Compound & Space group & Case & Functional & Remark & Surface energy γ [J/m2] \\
\hline
Ag$_{2}$In$_{5}$Na(101) slab & Immm & - & DFT-r2SCAN & - & 0.49 \\
BeHg$_{3}$S$_{4}$(110) slab & I$\bar{4}$2m & - & DFT-r2SCAN & - & 0.33 \\
stannite CuGaSe$_{4}$Zn$_{2}$(101) slab & I$\bar{4}$2m & - & r2SCAN+rVV10 & - & 0.66 \\
ordered Mg$_{0.25}$Zn$_{0.75}$O(11$\bar{1}$) slab & Cm & - & DFT-r2SCAN & - & 1.21 \\
BiCY$_{3}$(110) slab & Cmmm & - & DFT-r2SCAN & - & 0.78 \\
FeCoSi & C2/m & (001) surface & DFT-r2SCAN & - & 2.33 \\
CNY$_{4}$(211) slab & Imma & - & DFT-r2SCAN & - & 1.20 \\
SrC4O4 & I4/mcm & (100) surface & r2SCAN+rVV10 & - & 0.46 \\
Ga$_{2}$MgY$_{2}$(301) slab & P4/mbm & - & DFT-PBEsol & - & 1.31 \\
PaRhAl5 (201) surface & P4/mmm & - & DFT-r2SCAN & - & 1.83 \\
Ba2Zr7O16 & R-3 & (11-26) surface & r2SCAN+rVV10 & - & 1.32 \\
CN$_{3}$Sc$_{8}$(10$\bar{1}$7) slab & R$\bar{3}$m & - & DFT-r2SCAN & - & 1.99 \\
C$_{2}$Hf$_{4}$N(100) slab & C2/m & - & DFT-r2SCAN & - & 2.51 \\
N$_{3}$Sc$_{4}$Tl(10$\bar{1}$0) slab & P6$_{3}$/mmc & - & DFT-r2SCAN & - & 1.45 \\
(20-21) DyNi6Si4 surface & P-6m2 & non-spin-polarized & DFT-r2SCAN & - & 1.72 \\
C$_{10}$F$_{14}$NNa(01$\bar{1}$) slab & P$\bar{1}$ & - & DFT-r2SCAN & perhaps lowered by a distortion & 0.06 \\
LaMgO$_{6}$SbSr(010) slab & Pc & - & DFT-r2SCAN & - & 1.44 \\
KCaBiCl6 & P-31c & (10-12) surface & DFT-r2SCAN & - & 0.19 \\
Ca$_{3}$Fe$_{3}$O$_{14}$SbSi$_{2}$(11$\bar{2}$1) slab & P321 & - & r2SCAN+U+rVV10 & may be polar & 1.30 \\
Zr2Se & P63/mmc & (10-13) surface & DFT-r2SCAN & - & 1.56 \\
Tl2SeBr4 & I4/mmm & (101) surface & DFT-r2SCAN & - & 0.08 \\
Ca$_{2}$CrNbO$_{6}$(11$\bar{3}$) slab & P2$_{1}$/c & - & r2SCAN+U & - & 1.50 \\
SrPbO2 & C2/c & (11-1) surface & DFT-r2SCAN & - & 0.37 \\
HfMoSb$_{4}$(10$\bar{1}$) slab & Cm & - & DFT-r2SCAN & - & 0.75 \\